Simulation summary

Formula, Case, Method, Remark, Result
Ga vacancy decorated with 2 H atoms near the Al2O3/GaN(0001) interface, 0.8 Å into the GaN from its (0001) gallium-face interface with Al2O3 (interface 1), HISS, one site in one model; not checked against measurements, "passivation reaction energy relative to H2 molecules, with the Fermi level at GaN midgap (negative if exothermic) -5.29 eV"
V_O + H near the interface of a-HfO2 on a-InGaZnO4, 6.3 Å into the a-InGaZnO4 from interface 1, DFT (r2SCAN), one site in one model; a nearby site is lower; a lower state of another sort isn't counted; a lower structure may be missing; the passivant doesn't stay bonded at the defect; includes a wider rearrangement of the stack; its depth differs with its charge; not checked against measurements, "energy of reaction for passivation, atoms referenced to H2 molecules, Fermi energy at midgap of a-InGaZnO4 (negative = exothermic) -1.47 eV"
In on Si's site with added H near the interface of pseudomorphic Si0.75Ge0.25 on Si(001), 3.4 Å into the Si from interface 1, HISS, one site in one model; not checked against measurements, "passivation reaction energy relative to H2 molecules, with the Fermi level at Si0.75Ge0.25 midgap (negative if exothermic) 0.51 eV"
"Au substituting for Si, plus added H, near the interface of the HfO2/SiO2 stack on Si0.75Ge0.25(001) strained to Si", "3.0 Å into the Si0.75Ge0.25 from interface 1, its upper (001) face against SiO2", hybrid DFT (HSE06), one site in one model; not checked against measurements, "passivation reaction energy relative to H2 molecules, with the Fermi level at Si0.75Ge0.25 midgap (negative if exothermic) 0.32 eV"
Si vacancy with added 4 H near the interface of HfO2/SiO2 on Si(001), 3.0 Å into the silicon from its upper (001) interface with SiO2 (interface 1), DFT (r2SCAN), one site in one model; a nearby site is lower; a lower state of another sort isn't counted; not checked against measurements, "reaction energy ΔE for passivation with a reservoir of H2 molecules (Fermi level in the middle of the silicon band gap, negative when exothermic) -3.19 eV"
ordinary Si-Si bond with an additional hydrogen atom close to the interface between SiO2 and fully relaxed Si0.5Ge0.5(001), "in the Si0.5Ge0.5, 0.7 Å away from interface 2", hybrid DFT (HSE06), one site in one model; not checked against measurements, "passivation reaction energy relative to H2 molecules, with the Fermi level at Si0.5Ge0.5 midgap (negative if exothermic) 1.03 eV"
N dangling bond (back-bonded to two Si atoms) with added H near the Si3N4/Si(001) interface, 3.1 Å into the a-Si3N4 from interface 1, DFT (r2SCAN), one site in one model; a lower structure may be missing; not checked against measurements, "reaction energy ΔE for passivation with a reservoir of H2 molecules (Fermi level in the middle of the silicon band gap, negative when exothermic) -1.37 eV"
V_O + H near the interface of a-HfO2 on a-SiO2, 2.0 Å into the a-HfO2 from interface 1, HISS, one site in one model; the defect moves or rebonds away from this site; a lower structure may be missing; not checked against measurements, "energy of reaction for passivation, atoms referenced to H2 molecules, Fermi energy at midgap of a-HfO2 (negative = exothermic) 0.16 eV"
an O vacancy with added H near the interface of amorphous Al2O3 on amorphous InGaZnO4, 1.2 Å into the amorphous Al2O3 from interface 1, hybrid DFT (HSE06), one site in one model; the defect moves or rebonds away from this site; a lower structure may be missing; the passivant doesn't stay bonded at the defect; includes a wider rearrangement of the stack; its depth differs with its charge; not checked against measurements, "energy of reaction for passivation, atoms referenced to H2 molecules, Fermi energy at midgap of a-InGaZnO4 (negative = exothermic) -1.78 eV"
O on C's site with added H near the interface of SiO2 on the polar faces of 4H-SiC, "4.2 Å into the 4H-SiC from interface 1, the Si face, (0001), of 4H-SiC against SiO2", HISS, one site in one model; not checked against measurements, "ΔEr for passivation at EF = (Ec + Ev)/2 of 4H-SiC (atoms exchanged with H2 molecules, negative = exothermic) 0.03 eV"
Si dangling bond (backed by three O) with added H near the interface of SiO2 on Si(001) under 1.5% biaxial compression, 3.3 Å into the a-SiO2 from interface 2, hybrid DFT (HSE06), one site in one model; a lower structure may be missing; this method missed its lab check, "reaction energy ΔE for passivation with a reservoir of H2 molecules (Fermi level in the middle of the silicon band gap, negative when exothermic) -1.97 eV"
N on O's site with added H near the interface of amorphous HfO2 on amorphous InGa3Zn2O8, 2.3 Å into the amorphous InGa3Zn2O8 from interface 1, HISS, one site in one model; includes a wider rearrangement of the stack; its depth differs with its charge; the passivant doesn't stay bonded at the defect; not checked against measurements, "energy of reaction for passivation, atoms referenced to H2 molecules, Fermi energy at midgap of a-InGa3Zn2O8 (negative = exothermic) -1.70 eV"
V_O + 2 H near the a-Al2O3/a-InGa3Zn2O8 interface, 0.7 Å into the a-Al2O3 from interface 1, hybrid DFT (HSE06), one site in one model; includes a wider rearrangement of the stack; an unsure charge correction; a lower structure may be missing; the passivant doesn't stay bonded at the defect; a nearby site is lower; a lower state of another sort isn't counted; not checked against measurements, "energy of reaction for passivation, atoms referenced to H2 molecules, Fermi energy at midgap of a-InGa3Zn2O8 (negative = exothermic) -3.27 eV"
B occupying a lattice site of Ge with additional H near the interface between a film of GeO2 and its Ge(001) substrate, "d_int = 3.6 Å (in Ge, from interface #1)", DFT (r2SCAN), one site in one model; not checked against measurements, "reaction energy ΔE for passivation with a reservoir of H2 molecules (Fermi level in the middle of the germanium band gap, negative when exothermic) 0.51 eV"
O vacancy–H complex near the amorphous Al2O3/bixbyite In2O3(001) interface, 0.0 Å into the a-Al2O3 from interface 2, HISS, one site in one model; includes a wider rearrangement of the stack; a lower structure may be missing; the passivant doesn't stay bonded at the defect; not checked against measurements, reaction energy ΔE for passivation with a reservoir of H2 molecules and the Fermi level in the middle of the bixbyite In2O3 band gap (exothermic if ΔE < 0) -1.91 eV
regular Si–Si bond with 2 extra H near the interface of SiO2 on Si0.75Ge0.25(001) strained to the silicon lattice, "in the Si0.75Ge0.25, 1.6 Å away from interface 1", DFT (r2SCAN), one site in one model; includes a wider rearrangement of the stack; its depth differs with its charge; not checked against measurements, "passivation reaction energy relative to H2 molecules, with the Fermi level at Si0.75Ge0.25 midgap (negative if exothermic) 0.19 eV"